Computed values

CrCo2NaF8 (space group Cmmm, No. 65) by HSE06 => computed least direct gap 4.13 eV